- iridium (Ir) in Fm-3m, solute Si on the (111) surface, with respect to substitutional Si on a mid-terrace top-layer Ir site, unreconstructed stepped (332) surface with 12.5 Å wide terraces separated by close-packed, {111}-microfaceted B steps, one Si every 8.1 Å along the step direction: r²SCAN+rVV10 on rescaled PBEsol geometries (remark: not checked against measurements; the guest largely left this site as it relaxed) E_site (solute replacing top-layer Ir at the step foot) 0.01 eV
- C in Fd-3m, As on C's site at the intrinsic stacking fault on (111), charge 0, with its carrier, as in a heavily doped crystal, relative to its site in the bulk: HSE06 on r²SCAN geometries (VASP) (remark: not checked against measurements; the cell has little or no gap) segregation energy in a hexagonally stacked layer 0.3 Å from the fault centre -0.241 eV, segregation energy in a hexagonally stacked layer 1.8 Å from the fault centre -0.105 eV